First-principles data

According to DFT (LDA), a free-standing 2D crystal of GaInS2 has a calculated minimum vertical band gap of 2.245 eV.

According to DFT-PBEsol, Si2CGe (Cm, #8) ((010)-plane biaxial strain: -1%) has a strain energy per atom of 2.176 meV atom⁻¹ and an average in-plane normal stress (+ tensile, − compressive) of -2.099 GPa.

According to SevenNet-l3i5 (machine-learned potential), Ga3AlN2Sb2 (Cm, #8) (4.5 GPa) has a mean atomic volume of 16.2 Å3/atom.

At the DFT-PBE level, AuSbAsCl (R3m, #160) shows a mean atomic volume of 25.5 Å3/atom.

At the PW91 level, Ba3N (P6_3/mcm, #193) (-0.5% [0001] uniaxial strain) shows a near-Fermi-level density of states (DOS, window half-width ≈ 0.2 eV) of 0.772 states/eV per atom.

According to DFT-r2SCAN, NiPdSi (F-43m, #216) has a mean atomic volume of 14.2 Å3/atom.

According to AM05, WS2 (Pa-3) (remark: doubtful: it includes the strain energy of another functional's geometry) has a relative energy vs. the R-3m polymorph of 402.7 meV atom⁻¹.

At the GFN1-xTB (tight binding) level, TiSi6C7 (R3m, #160) shows an electron effective mass of 1.67 mₑ.

According to DFT-PBEsol, Zn2SeTe (R3m, #160) ((0001)-plane biaxial strain: -3%) has a strain energy per atom of 18.01 meV atom⁻¹ and an average in-plane normal stress (+ tensile, − compressive) of -3.769 GPa.

At the DFT-PBE level, Ruddlesden-Popper Sr2SnO4 (I4/mmm) (+1.5% biaxial strain in the (001) plane) shows a lattice constant a of 4.181 Å, a lattice parameter c of 12.54 Å, a ρ_calc of 5.423 g/cm³, a mean nearest-neighbour (NN) spacing of 2.165 Å, a minimum first-shell coordination distance d_min of O of 2.068 Å and a maximum first-shell O–neighbour separation r_max of 2.091 Å. Experiment gives unstrained Sr2SnO4 (K2MgF4 type, I4/mmm) a = 4.037, c = 12.53 Å.

According to rev-vdW-DF2, ReMoTe4 (P-6m2, #187) has a near-Fermi-level density of states (DOS, window half-width ≈ 0.2 eV) of 0.624 states/eV per atom, a spin polarization around the Fermi energy of 13.73 % and a largest local magnetic moment (spin contribution) of 0.336 μ_B.

At the SevenNet-0 (machine-learned potential) level, TlNaSb2Se4 (C2/m, #12) (+2% [001] uniaxial strain) shows a strain energy per atom of 0.894 meV atom⁻¹ and a tension-positive uniaxial stress of 0.529 GPa.